When Nb2Pb in I4/mmm is calculated with MS0, the atomic volume is 19.6 Å³ per atom.

When Zn2Al3 in P-3m1 is calculated with PET-OMAD-S (machine-learned potential), the atomic volume is 17.1 Å³ per atom.

We ran PET-OMat-S (machine-learned potential) on BaPd₂S₄ in P2₁/m (+0.8% biaxial strain in the (001) plane) and found that its atomic volume is 23.2 Å³ per atom.

We ran SevenNet-0 (machine-learned potential) on Ni₃PtSi₂ in P6̄m2 (at 3 GPa) and found that its atomic volume is 12.0 Å³ per atom.